Simulation summary

formula  system  method  remark  shortest bond length Si-I [Å]  longest bond length Si-I [Å]  bond length Si-O (to the surface) [Å]  height above the adsorbate-free surface's top heavy atom [Å]
amorphous Al2O3 with 7.2 OH per nm²  Si atom (bonded to 4 I, and to O of the surface) of intact adsorbed SiI4, coverage 0.90 per nm²  r²SCAN+rVV10  one small patch, and a learned potential made the glass; the surface is metastable, as it has a lower form; at best metastable, as a reacted form is lower  2.53  2.58  1.84  1.2